DFT results

At the SevenNet-l3i5 (machine-learned potential) level, Na₄Ta₃NbSe₆Te₂ (Cm, #8) shows a mixing energy relative to Na₂Nb₂Se₃Te and Na₂Ta₂Se₃Te in the P3m1 structure of -1.630 meV atom⁻¹.